According to HISS, an Si₂=N• dangling bond with added F near the polar-face Si3N4/Al0.25Ga0.75N interface (amorphous Si3N4 on Al0.25Ga0.75N(000-1) (N face), interface no. 2, 4.6 Å from the interface into the Si3N4) (remark: one site in one model; shallow levels aren't counted; a lower structure may be missing; the passivant doesn't stay bonded at the defect; the defect moves or rebonds away from this site; a nearby site is lower; a lower state of another sort isn't counted; the carrier is trapped on other atoms nearby) has a thermodynamically stable charge state for E_F at the Al0.25Ga0.75N valence band maximum of 1 e and a stable charge state at the CBM of Al0.25Ga0.75N of -2 e. At the r2SCAN meta-GGA level, an O vacancy near the SiO2/Al0.25Ga0.75N interface, polar faces of Al0.25Ga0.75N (amorphous SiO2 on Al0.25Ga0.75N(000-1) (N face), interface no. 2, 2.7 Å from the interface into the SiO2, site with 2 Si nearest neighbours) (remark: one site in one model; shallow levels aren't counted; includes a wider rearrangement of the stack) shows a thermodynamically stable charge state for E_F at the Al0.25Ga0.75N valence band maximum of 2 e and a stable charge state at the CBM of Al0.25Ga0.75N of 0.00 e.